Simulation summary

Formula; Space group; System; Functional; Remark; Result
low quartz (SiO₂); -; Va_O–Va_O complex, charge -1, spin 1/2, about C2 symmetry, nucleus: O with 2 Si at 1.60 to 1.68 Å, 3.83 Å from the atom with the most spin, mean of 2 alike; DD-PBE0 on HSE06 geometries; -; "¹⁷O isotropic hyperfine coupling constant -46.7 MHz; ¹⁷O anisotropic hfi parameter (A∥ − a)/2 -7.17 MHz; ¹⁷O NQCC -5.02 MHz; spin-up minus spin-down electron count in the atom's Voronoi cell 0.049 electrons"
bare Cu(111); -; ordered monolayer of the alkyne C8H6 (R-C≡CH → RCC* + ½ H2, R = phenyl), 3.64 molecules per nm², 1 per cell; rev-vdW-DF2; "this kind of calculation missed its lab check; such tilts were far too large"; tail tilt angle θ from the surface normal 42 °
amorphous InGaZnO₄; -; "O atom (bonded to 1 Ga and 2 Zn; 3.12 Å from the defect) at an O vacancy (charge +2; the missing O was bonded to 1 Ga and 2 Zn; nearest metals Zn at 2.6 Å, Zn at 2.8 Å, Zn at 2.9 Å, Ga at 2.9 Å and Ga at 3.5 Å)"; LAK on r²SCAN geometries; "such values missed their lab check; a learned potential made the glass"; C_Q (e²qQ/h) of ¹⁷O 5.57 MHz
amorphous HfO₂ with 6.7×10¹⁴ OH/cm²; -; "reaction [C2H5S]* + HfCl4 → Cl* + [C2H5S]HfCl3 at a full inhibitor layer of ethanethiol (bound by EtSH + OH* → C2H5S* + H2O; 3.3 per nm²), in-plane cell area 1.19 nm², pressure of the gas 10 Pa"; transition-state theory on optB88-vdW//r²SCAN+rVV10; "not checked against measurements; from a constrained structure, not a true saddle; in the adsorbed product the ligand only bridges to the surface; one patch of a glass that a learned potential made; the constraint may raise the top; the products lie above the transition state; with estimated vibrations"; "log10 of the site-normalised net rate (s⁻¹) at 150 °C, parallel reactions not considered 1.6; log10 of the site-normalised net rate (s⁻¹) at 250 °C, parallel reactions not considered 3.4; log10 of the site-normalised net rate (s⁻¹) at 350 °C, parallel reactions not considered 2.8"
the reaction CC(C)O* → CCO* + C* on Mo(110); -; -; optB88-vdW//rev-vdW-DF2; the same calculation in rev-vdW-DF2 missed its lab check; transition-state energy relative to the adsorbed reactant 0.71 eV
the reaction Al(C2H5)* + H* → Al* + C2H6* on Al-terminated θ-CuAl2(001); -; -; RPBE//rev-vdW-DF2; a lower minimum lies just before the saddle; E_act vs. separately adsorbed reactants 1.34 eV
alpha-Al₂O₃; R3̄c; Br_O center, net spin moment: 1 μB for charge +4, 2 μB for charge +3, metastable defect configuration for charge +3; HSE; "it has rearranged away from the named sites; one charge is never the lowest (negative U); the spin is unsure; an unsure charge correction"; "total mass-weighted distortion ΔQ (+4/+3) 3.50 amu^½ Å; maximum atomic displacement between charge states +4 and +3 0.36 angstrom"
H_i defect in amorphous In-Ga-Zn oxide, cation ratio In:Ga:Zn = 1:4:1; -; 174-atom supercell, sample 3; r²SCAN; "a learned potential made the glass; not checked against measurements; the RPA puts such levels lower in energy"; "energy below the CB edge at which the formation energies of the most stable +1 site and the most stable -1 site cross (hydride only for charge -1) -0.47 eV; defect level +1/-1 below EC (positive = below the CBM), with each charge state at its minimum-energy site -0.40 eV"
hexagonal Ru; P6₃/mmc; vacancy-assisted Co migration, replacing ruthenium, with a ruthenium-site vacancy as its partner; RPBE on r²SCAN geometries; not checked against measurements; "migration barrier in all three dimensions 1.91 eV; peak energy of the highest impurity–vacancy exchange step, measured from the most strongly bound impurity–vacancy pair 1.58 eV; binding energy of the solute–vacancy pair (positive values mean binding) 0.10 eV"
amorphous Si3N4 with 4.3 NH2 and 4.3 NH per nm²; -; "reaction N-[C4H8O]* + Hf(NEtMe)4 → N-Hf(NEtMe)3* + [C4H8O]NEtMe* (Hf(NEtMe)4 = tetrakis(ethylmethylamido)hafnium) at a full inhibitor layer of butanal (bound by butanal → C4H8O*; 0.9 per nm²), 1.16 nm² cell"; r²SCAN+rVV10; "not checked against measurements; its edge-sharing tetrahedra may be unusually reactive; one patch of a glass that a learned potential made; the slab has a lower form"; reaction energy to the adsorbed products, relative to the separated reactants -0.19 eV
clean monoclinic ZrO₂(1̄11) surface; -; "surface Zr atom (bonded to 6 O, and to N of the adsorbate; 1.1 Å below the adsorbate-free surface's top heavy atom) beside intact adsorbed aniline, areal coverage of 0.75 per square nanometer"; HSE06 ΔSCF on r²SCAN+rVV10 geometries; "its lab check passed, but had no case like this; less sure for a transition metal in a compound"; Zr 3d5/2 core-level shift with respect to the substrate line 0.10 eV
a-In–Ga–Zn–O with cation ratio In:Ga:Zn = 1:2:1; -; "O atom (bonded to 2 In and 1 Ga; 3.62 Å from the defect) at an O vacancy holding one H (charge +1; as H on metal; the missing O was bonded to 2 In and 1 Ga; nearest metals In at 2.0 Å, In at 2.1 Å, Ga at 3.0 Å, In at 3.3 Å and Zn at 3.3 Å)"; r²SCAN; "such values missed their lab check; a learned potential made the glass"; "C_Q (e²qQ/h) of ¹⁷O 4.87 MHz; asymmetry parameter η of the electric field gradient tensor 0.25"
interstitial vanadium inside the layer in free-standing monolayer 2H-MoSe2; -; -; dielectric-dependent range-separated hybrid r²SCAN; such values missed their lab check; "ε(+/0) − Ev 1.31 eV; Ec − ε(+/0) 1.13 eV; ε(+1/0) − E_vac -4.68 eV; ε(0/-) − Ev 2.14 eV; Ec − ε(0/-) 0.29 eV; ε(0/-1) − E_vac -3.84 eV"
defect complex V_In + 2 H near the heterointerface of an amorphous Al₂O₃ film on amorphous In₃GaZn₂O₈; -; 2.3 Å into the a-In₃GaZn₂O₈ from interface 1; r²SCAN; "one site in one model; the glass itself may hold the carrier; the same calculation in HSE06 missed its lab check"; (+1/-1) charge transition level above the a-In₃GaZn₂O₈ VBM 0.69 eV
gaseous AlF2I; -; -; rev-vdW-DF2//r²SCAN+rVV10; only r2SCAN+rVV10 has a lab check's verdict; E(dimer) − 2E(monomer), per dimer -1.79 eV
Si; -; Ge_Si–N_Si complex, charge 0, C3v symmetry, local vibrational mode: the only one, 2-fold degenerate; r²SCAN; -; "fractional contribution of the defect's nitrogen atom to the kinetic energy of the mode 0.78; kinetic energy fraction of the mode localised on the largest contributor of the 3 Si neighbours at 1.85 Å from the defect N 0.07; squared amplitude of the normalized mass-weighted eigenvector on a Si atom 1.85 Å from the defect N, 2nd largest of 3 such values 0.07; fraction of the mode's kinetic energy on a Si atom 1.85 Å from the defect's N atom (3rd largest fraction among 3 such atoms) 0.07"
SiF₂I_ads → SiFI_ads + F_ads on silicon-terminated TiSi₂(111) with the C54 structure; -; -; RPBE//rev-vdW-DF2; -; transition-state energy relative to the adsorbed reactant 0.50 eV
Nb2SnC MAX phase; P63/mmc; -; r²SCAN; not checked against measurements; "(ħω_p,a)² 36.7 eV²; (ħω_p,c)² 17.8 eV²"
gas-phase ion-pair formation e⁻ + Hf(NMe2)(OH)2 → Hf(NMe2)(OH)⁺ + OH⁻ + e⁻; -; -; PBE0-D3(BJ)//ωB97X-D3(BJ); not checked against measurements; thermochemical threshold at 0 K 9.81 eV
(0001) face of 4H-SiC with a single hydrogen atom on every outermost silicon; -; MoOCl4 adsorbed, supercell area of 0.98 nm²; r²SCAN+rVV10; "an electron probably moves on adsorption; on the hexagonally stacked one of this polytype's two terraces"; "minimum Cl(molecule)–H(surface) distance 3.07 angstrom; adsorbate net charge from Bader analysis -0.03 e"
2H-WSe₂; P6₃/mmc; Re_W center; DD-RSH-CAM; -; highest stable charge state 1 e
hexagonal NbRh₃; P6₃/mmc; -; r²SCAN; not checked against measurements; "resistivity–mean free path product for transport along a, constant-λ approximation 9.89 ×10⁻¹⁶ Ω m²; c-axis ρ₀λ figure of merit in the constant-mean-free-path approximation 8.11 ×10⁻¹⁶ Ω m²; orientation-averaged ρ₀λ figure of merit in the constant-mean-free-path approximation 9.22 ×10⁻¹⁶ Ω m²"
bare CoSi2(111), ending in a Si-Co-Si trilayer; -; "surface Co atom (bonded to 7 Si, and to Hf of the adsorbate; 0.5 Å below the adsorbate-free surface's top heavy atom) beside intact adsorbed HfCl4, coverage 0.91 per nm²"; r²SCAN on r²SCAN+rVV10 geometries; at best metastable, as a reacted form is lower; "Q_Bader of Co (ground state) -1.21 e; final-state partial charge on Co from Bader analysis, including the charge of the core hole -0.92 e"
near-interface Ga dangling bond backed by three N, SiO₂ on the polar faces of GaN; -; 0.7 Å into the GaN from interface 1, the Ga face, (0001), of GaN against SiO2, total charge 0, reaction: Ga-H → bare Ga + H on a nearby anion; r²SCAN; "one path at one site in one model; the end is hardly a minimum; only H's modes are counted; not checked against measurements"; "zero-point energy correction to the forward activation energy, with hydrogen -0.074 eV; ΔZPE of the forward barrier for D -0.052 eV; ΔZPE of the reverse barrier with hydrogen -0.110 eV; ZPE correction to the reverse activation energy (D) -0.078 eV; ZPE(final state) − ZPE(initial state), H isotope 0.036 eV; ZPE correction to the reaction energy (D) 0.026 eV"
surface reaction CH₃C(O)O_ads → CH₂C(O)O_ads + H_ads on single-crystal Ir(111); -; -; harmonic transition-state theory on r²SCAN+rVV10//rev-vdW-DF2; the same calculation in rev-vdW-DF2 missed its lab check on barriers; "base-10 logarithm of the forward reaction rate constant in s⁻¹ at 200 °C 0.9; base-10 logarithm of the forward reaction rate constant in s⁻¹ at 300 °C 2.9; base-10 logarithm of the forward reaction rate constant in s⁻¹ at 400 °C 4.3; base-10 logarithm of the per-site reverse rate constant in s⁻¹ at 300 °C and unit coverages 5.1"
trigonal Ni₂Al₃; P3̄m1; -; PBEsol + defect scattering theory; not checked against measurements; "residual resistivity increase per atomic percent of excess Ni in the dilute limit, with Ni self-interstitials accommodating the off-stoichiometry 13.5 μΩ-cm; off-stoichiometry residual resistivity coefficient per at.% Al excess, for Al atoms occupying Ni sites at low defect concentration 6.49 μΩ-cm"
reactant complex of the gas-phase ligand exchange NiCp2 + Al(CH3)3 → Ni(CH3)Cp + Al(CH3)2Cp; -; in the S = 1 spin state; ωB97X-D3(BJ); -; "Al-C internuclear distance for the bond formed in going from reactants to products 3.32 angstrom; Mayer bond order of the new Al–C bond made by the reaction 0.08"
the aqueous cleavage of the Si-O bond of Si(OSiH3)2(OCH3)-OSiH3 (a cluster model of SiO2) by water; -; 3 further explicit waters, in pure water, associative path; r²SCAN-D4/SMD//B3LYP-D4; "this method missed its lab check; the change with temperature is unreliable"; "log10 k (Eyring, per bond, k in s⁻¹, 80 °C, pure water) 0.4; log10 k (Eyring, per bond, k in s⁻¹, 160 °C, pure water) 0.8"
amorphous oxide of In and Ga in the atomic ratio 1:1; -; In atom (bonded to 5 O at 2.07 to 2.32 Å), defect-free quenched configuration #1; r²SCAN with semicore states; "such values missed their lab check, which had only other elements; a learned potential made the glass"; ¹¹⁵In C_Q 400 MHz
Si dangling bond (three O back bonds) near the interface of SiO₂ with the polar faces of 4H-SiC; -; 4.6 Å into the amorphous SiO2 from interface 1, the Si face, (0001), of 4H-SiC against SiO2, total charge 0, reaction: Si-Cl + H2O → Si-OH + HCl; RPBE; "one path at one site in one model; an end point may not be fully relaxed; the path dips below its end; the products have a lower arrangement; not checked against measurements"; final-state energy minus the summed energies of the separate neutral passivated site and gas-phase H₂O molecule 0.56 eV
initially bare Si0.5Ge0.5(100), with buckled dimers (p(2×2)), after adsorbing 16.3 F per nm²; -; removal of one surface atom as SiF4(g), 1.23 nm² cell; HSE06//r²SCAN+rVV10; "not checked against measurements; a rebuilt layer, which a real surface needn't reach; an upper bound; one random arrangement of the alloy"; E_removal (easiest site found, any ligands from the surface) 0.62 eV
amorphous Si2N2O; -; reaction Si-O + H2 → Si-H + H-O of one molecule with one Si-O bond, at one 1.63 Å bond picked for a low transition state, with the attacked Si bonded to 3 O and 1 N, and the leaving O to 2 Si at an angle of 120° to the bond; r²SCAN+rVV10; "this method missed its lab check on reaction energies; a learned potential made the glass; the attacked bond doesn't fully break"; "reaction free energy (25 °C, 1 bar of each gas) 0.97 eV; reaction free energy (400 °C, 1 bar of each gas) 1.46 eV; reaction free energy (900 °C, 1 bar of each gas) 2.14 eV"